- Co(PF3)4 adsorbed on Co/Si-terminated CoSi(100): rev-vdW-DF2 (remark: this method missed its lab check; some starts fell apart, so it may be short-lived) formation energy (reference phases: Co(s), HF(g), PH3(g), H2(g)) -8.29 eV
- SiN(C(CH3)(NCH3))(CH3) at the Si-terminated CoSi2 (111) surface: RPBE//rev-vdW-DF2 (remark: the same calculation in rev-vdW-DF2 missed its lab check) formation energy ΔEf with respect to gaseous CH4, NH3, SiH4 and H2 4.07 eV
- atomic H adsorbed on Ru(10-15) precovered with 1.8 acac per nm², 1.69 nm² cell, acac: acetylacetonate: optB88-vdW//rev-vdW-DF2 (remark: the same calculation in rev-vdW-DF2 missed its lab check on clean surfaces) formation energy w.r.t. H2 gas -0.55 eV
- cyclo[CCHCHCHCHCH] adsorbed on W(110): optB88-vdW//rev-vdW-DF2 (remark: the same calculation in rev-vdW-DF2 missed its lab check) E_form using CH4 gas and H2 gas as references 4.64 eV
- (O2)_i in a-GaZnO (Ga:Zn = 1:5), referenced to O2 gas with the Fermi level at the bottom of the conduction band, in the configuration beside a void that for defect charge 0 is triplet O2, one oxygen atom bonded to no metal and the other to zinc at 2.47 Å: r²SCAN (remark: a learned potential made the glass; not checked against measurements, and a related check on crystals missed; without dispersion; one site in one model; includes a lasting rearrangement of the glass) E_form, charge state -2 -0.76 eV
- Zr(N(CH3)2)2 adsorbed on Si-terminated ZrSi2(021) (axes c < a < b): optB88-vdW//rev-vdW-DF2 (remark: the same calculation in rev-vdW-DF2 missed its lab check) formation energy (reference phases: Zr(s), CH4(g), NH3(g), H2(g)) 0.75 eV
- F on O's site in amorphous InGaZnO4 of low density (5.24 g/cm³), at an O site originally bonded to Ga at 1.86 Å, Ga at 1.90 Å, Zn at 2.03 Å, Zn at 2.27 Å, Fermi level at the conduction band minimum, against ½F2 and ½O2: DD-PBE0 (remark: a learned potential made the glass; not checked against measurements; one site in one model) E_form, charge state +1 0.34 eV
- interstitial F in amorphous In-Ga-O with an In/Ga atomic ratio of 1/1, site occupied as fluoride at defect charge -1, In cations 2.17, 2.18 and 2.24 Å from F, electron chemical potential at the CBM, ½F2 reference state: HSE06 (relaxed in HSE06) (remark: a learned potential made the glass; not checked against measurements; one site in one model) E_form, charge state -1 -2.98 eV